Simulation summary

BaMgTe2 (I4/mcm) / r2SCAN+rVV10 / density 5.25 g/cm³ / energy above competing phases 51 meV/atom / cohesive energy 3.79 eV/atom
AsNaS$_2$ (C2/c) / r2SCAN / density 2.97 g/cm³ / energy above competing phases 19 meV/atom / cohesive energy 3.16 eV/atom; vs experiment: AsNaS2 (monoclinic, P21/c): density 2.86 g/cm³ (directly measured density)
BeCsF$_3$ (Pm-3m) / r2SCAN / density 5.18 g/cm³ / energy above competing phases 640 meV/atom / cohesive energy 4.17 eV/atom
F$_2$O$_4$Ti$_3$ (P4/mmm) / PBEsol / density 4.34 g/cm³ / states at Fermi level 0.30 per eV per atom
BH$_4$I$_3$Sr$_2$ (P3m1) / r2SCAN / density 3.64 g/cm³ / energy above competing phases 30 meV/atom / cohesive energy 3.37 eV/atom
BrScTe (Pmmn) / r2SCAN+rVV10 / density 4.61 g/cm³ / energy above competing phases 23 meV/atom / cohesive energy 4.38 eV/atom
Ac4Sn3 (I-43d) / r2SCAN+rVV10 / density 7.97 g/cm³ / energy above competing phases -30 meV/atom / cohesive energy 4.56 eV/atom / states at Fermi level 0.03 per eV per atom
BrFOW (Immm) / r2SCAN+rVV10 / density 7.26 g/cm³ / energy above competing phases 57 meV/atom / cohesive energy 5.20 eV/atom / states at Fermi level 0.25 per eV per atom
rhenium sulfide selenide (ReSeS) (P-1) / r2SCAN+rVV10 / density 8.34 g/cm³ / energy above competing phases -2 meV/atom / cohesive energy 5.16 eV/atom
rubidium hexafluorozirconate (Rb$_2$ZrF$_6$) (P-3m1) / r2SCAN / density 4.03 g/cm³ / energy above competing phases -12 meV/atom / cohesive energy 5.06 eV/atom
Ag$_2$MgS$_4$Sn (P2/m) / r2SCAN+rVV10 / density 5.32 g/cm³ / energy above competing phases 32 meV/atom / cohesive energy 3.63 eV/atom / states at Fermi level 0.12 per eV per atom
H$_4$MoTi (P4/mmm) / r2SCAN / density 5.78 g/cm³ / energy above competing phases 10 meV/atom / cohesive energy 3.54 eV/atom / states at Fermi level 0.43 per eV per atom
Bi2S2IBr (Pmm2) / r2SCAN+rVV10 / density 5.83 g/cm³ / energy above competing phases 56 meV/atom / cohesive energy 2.89 eV/atom
GeMn$_3$Te$_4$ (R-3m) / r2SCAN+rVV10 / density 6.29 g/cm³ / cohesive energy 3.46 eV/atom
CuFe$_3$Pt$_2$ (Cmmm) / r2SCAN+rVV10 / density 13.13 g/cm³ / energy above competing phases 33 meV/atom / cohesive energy 5.39 eV/atom / states at Fermi level 0.47 per eV per atom
chalcopyrite magnesium silicon nitride / r2SCAN / density 3.16 g/cm³ / energy above competing phases 33 meV/atom / cohesive energy 5.33 eV/atom; vs experiment: MgSiN2 (Pna21): density 3140 kg/m³ (ceramic, 300 K)
MoTcZn (P4/mmm), NM calculation / r2SCAN / density 9.86 g/cm³ / cohesive energy 4.47 eV/atom / states at Fermi level 0.748 per eV per atom
Co$_2$LuSi$_2$ (I4/mmm) / r2SCAN / density 8.34 g/cm³ / energy above competing phases -90 meV/atom / cohesive energy 5.37 eV/atom / states at Fermi level 0.39 per eV per atom
LiH (P63/mmc) / r2SCAN / density 0.71 g/cm³ / cohesive energy 2.40 eV/atom; vs experiment: LiH (Fm-3m): cohesive energy 112.1 kcal/mol, or 2.431 eV per atom; LiH (rock salt, Fm-3m): density 0.77 g/cm³ (X-ray density)
BiLuTe (P4/nmm) / r2SCAN+rVV10 / density 9.99 g/cm³ / energy above competing phases 49 meV/atom / cohesive energy 4.23 eV/atom / states at Fermi level 0.14 per eV per atom
Ca$_3$Cu$_2$F$_4$S$_2$ (R-3m) / optB86b-vdW / density 3.86 g/cm³ / energy above competing phases 26 meV/atom
BaN$_3$W (P1) / PBEsol / density 7.93 g/cm³
Mg$_4$PS$_4$Sc (Pm) / r2SCAN / density 2.78 g/cm³ / energy above competing phases 40 meV/atom / cohesive energy 4.25 eV/atom
LiLaCdSb2 (P3m1) / r2SCAN / density 5.77 g/cm³ / energy above competing phases 4 meV/atom / cohesive energy 3.23 eV/atom